First-principles data

| Compound | Symmetry | Theory | Remark | Energy of mixing from Hf3Ru4Al and Ti3Ru4Al in the Pmmm structure [meV/atom] |
|---|---|---|---|---|
| AlRu4TiHf2 | Pmmm | DFT (LDA) | doubtful: it includes the strain energy of another functional's geometry | 16.17 |